Q: What does r2SCAN+rVV10 give for H2 adsorbed on a full inhibitor layer of (dimethylamino)trimethylsilane (bound by SiMe3(NMe2) → SiC5H14N* + ½ H2; 2.0 per nm²) on pristine Mo(110) (1.54 nm² surface unit cell)?
A: The minimum H(molecule)–Mo(surface) distance is 1.89 Å, the increase in d(H-H) over its gas-phase value for the adsorbed molecule's most stretched H-H bond is 18 % and the q$_{Bader}$ of the adsorbed molecule is -0.22 e.

Task: estimate the r2SCAN+rVV10 result for H2 adsorbed on amorphous Si3N4 with 4.3 NH2 and 4.3 NH per nm², carrying the product of N-H* + Mo(NtBu)2(NMe2)2 → N-Mo(NtBu)2(NMe2)* + HNMe2 (2.33 nm² cell) (remark: one patch of a glass that a learned potential made; the slab has a lower form).
Answer: minimum H(molecule)–Mo(surface) distance 3.37 Å and q$_{Bader}$ of the adsorbed molecule -0.01 e